Computed values

amino-functionalized (001) facet of monoclinic-phase HfO2, carrying 3.8 NH2 bridges and 3.8 OH bridges per nm², F atom (in C5HF6O2; bonded to C; one of 6 alike) of reacted hexafluoroacetylacetone (enol) (split into C5HF6O2 (on Hf) and H (on O)), areal coverage of 0.95 per square nanometer
functional: r2SCAN ΔSCF on r2SCAN+rVV10 geometries
remark: its lab check passed, but had no case like this; the surface is metastable, as it has a lower form; other products may be lower
EB(F 1s) (adsorbate-free surface E_vac = 0, calibrated to one experimental line): 692.72 eV